First-principles data

Within PBEsol on HSE06 geometries, fluorine replacing oxygen next to titanium replacing zirconium in monoclinic ZrO2 (charge 0, spin 1/2, on the O site with 3 Zr at a mean 2.09 Å, about C1 symmetry, nucleus: Zr with 7 O at 2.06 to 2.29 Å, 3.38 Å from the atom with the most spin) (remark: not checked against measurements) is found to have a C_Q(⁹¹Zr) of -20.2 MHz. Al on Zr's site next to W on Hf's site in HfZrO4 (Pc) (polar orthorhombic phase, Hf and Zr in alternate (001) planes, charge +2, spin 1/2, about C1 symmetry, nucleus: Zr with 7 O at 2.05 to 2.53 Å, 2.53 Å from the atom with the most spin) was studied in DD-PBE0 on HSE06 geometries, where its C_Q(⁹¹Zr) equals -38.4 MHz and its Voronoi atomic spin population ρ equals -0.004 electrons.